DFT results

crystal; symmetry; functional; net magnetic moment μ [Bohr magnetons per atom]
W₃Ru₄B₃; P6₃mc, #186; r2SCAN; 0.00
Cs₂Mn₂VS₄; Ibam, #72; r2SCAN+rVV10; 0.00
K₂PdAs₂; Cmcm, #63; r2SCAN; 0.11
RbLiAu2Te2; Cmme; r2SCAN+rVV10; 0.00
Mn₂CoGe₂; Pnma, #62; r2SCAN; 1.54
SrSiH₆; C2/c, #15; PBE; 0.00
EuAg₂Si₂; I4/mmm, #139; r2SCAN; 0.00
VW₄C₅; R3̄m, #166; r2SCAN; 0.00
MnNi₆CuH₂; Fm3̄m, #225; r2SCAN; 0.62
Cr₂VO₆; P4₂/mnm, #136; r2SCAN; 0.56
GeP₂; C2/m, #12; r2SCAN; 0.00
CuNi₂S₄; Fd3̄m, #227; PBE; 0.00
Ba3W2O6N2; R-3m; r2SCAN; 0.00
Ni₃In₂Se₂ shandite; -; PBE; 0.00
Gd₃ScO₆; R3̄, #148; r2SCAN; 0.00
GeO₂; P3̄m1, #164; PBE; 0.00